PBEsol+SOC run on Cr1 Ru2 (010) surface (No. 62), 4.0 Å film finished: N(E) within ~0.2 eV of EF = 1.234 states/eV per atom, maximum local spin moment = 1.519 μ_B, largest single-atom μ_orb (magnitude) = 0.020 μ_B
MS-B86bl run on Ag1 Au2 Sr1 Zn2 (10-10) surface (No. 164), 3.9 Å film (remark: doubtful) finished: N(E) within ~0.2 eV of EF = 0.237 states/eV per atom
SCAN+rVV10 run on Sb1 Sc1 Ti2 (No. 63) finished: N(E) within ~0.2 eV of EF = 0.843 states/eV per atom
DFT-HSE06 run on Ta8 V1 (100) surface (No. 139), 9.7 Å film finished: N(E) within ~0.2 eV of EF = 0.652 states/eV per atom